First-principles data

[r2SCAN+U] TiNb3O6 in R-3, (10-11) surface: ionization potential = 4.6 eV
[r2SCAN meta-GGA] ZnInAlTe4 in I-4, (100) surface: ionization potential = 5.5 eV
[r2SCAN meta-GGA] Na3Sr2TaO6 in C2/m, no. 12, (131) surface: ionization potential = 3.9 eV
[r2SCAN+rVV10] La3BiO7 in Cmcm, no. 63, (011) surface: ionization potential = 5.8 eV
[r2SCAN meta-GGA] NiGeO3 in R-3, no. 148, (0001) surface: ionization potential = 5.3 eV
[r2SCAN meta-GGA] As4S10 in R3c, no. 161, (11-20) surface: ionization potential = 6.8 eV
[r2SCAN meta-GGA] Li2CaGeO4 in I-42m, no. 121, (001) surface: ionization potential = 5.3 eV
[r2SCAN+U] CuCdVO4 in Cmcm, no. 63, (010) surface: ionization potential = 6.2 eV